compound, space group, functional, cohesive energy (E_coh) [eV atom⁻¹]
Y3CO, #12, r²SCAN, 6.09
BiMgZnAlTe2, #156, r²SCAN+rVV10, 2.94